Computed values

r²SCAN+U predicts that trigonal Ba2MnNiO6 (space group P-3m1) has a ρ_calc of 5.96 g/cm3 and an energy relative to competing phases of 0 meV/atom.
r²SCAN+rVV10 predicts that trigonal B2Cs3I9 (space group P-3m1) has a ρ_calc of 4.31 g/cm3, an atomisation energy per atom of 2.63 eV per atom and a Fermi-level density of states of 0.402 per eV per atom.
r²SCAN gives SrZn2O3 (space group Immm) a ρ_calc of 5.99 g/cm3, an energy relative to competing phases of 33 meV/atom and an atomisation energy per atom of 4.27 eV per atom.
r²SCAN gives Na3PO4 (space group I-43m) a ρ_calc of 2.88 g/cm3 and an atomisation energy per atom of 4.53 eV per atom. Experimentally, Na3PO4 (P-421c) has a cohesive energy of 4.6 eV per atom (enthalpy of atomisation at 298.15 K).
r²SCAN predicts that hexagonal HoPtSn (space group P-62m) has a ρ_calc of 12.42 g/cm3, an energy relative to competing phases of -154 meV/atom and a Fermi-level density of states of 0.28 per eV per atom.
PBE predicts that cubic IrTh3 (space group Pm-3m) has a ρ_calc of 13.71 g/cm3, an atomisation energy per atom of 6.54 eV per atom and a Fermi-level density of states of 1.80 per eV per atom.
PBE gives orthorhombic KTe6Th2 (space group Amm2) a ρ_calc of 6.35 g/cm3, an atomisation energy per atom of 4.21 eV per atom and a Fermi-level density of states of 0.10 per eV per atom.
r²SCAN predicts that cubic CaO4Tl2 (space group Fd-3m) has a ρ_calc of 7.77 g/cm3, an energy relative to competing phases of 21 meV/atom and an atomisation energy per atom of 3.99 eV per atom.
r²SCAN gives trigonal CsCu2LaSb2 (space group P-3m1) a ρ_calc of 6.00 g/cm3, an energy relative to competing phases of 18 meV/atom, an atomisation energy per atom of 3.61 eV per atom and a Fermi-level density of states of 0.14 per eV per atom.
r²SCAN+rVV10 predicts that CsCl-type RuV (spin-paired calculation) has a ρ_calc of 9.55 g/cm3, an atomisation energy per atom of 6.09 eV per atom and a Fermi-level density of states of 1.47 per eV per atom.
r²SCAN gives rhombohedral AsNbSe2 (space group R-3m) a ρ_calc of 5.61 g/cm3, an energy relative to competing phases of -1 meV/atom, an atomisation energy per atom of 4.35 eV per atom and a Fermi-level density of states of 0.35 per eV per atom.
r²SCAN+rVV10 gives tetragonal B2C2La (space group P4/mbm) a ρ_calc of 5.31 g/cm3, an energy relative to competing phases of -111 meV/atom, an atomisation energy per atom of 6.99 eV per atom and a Fermi-level density of states of 0.18 per eV per atom.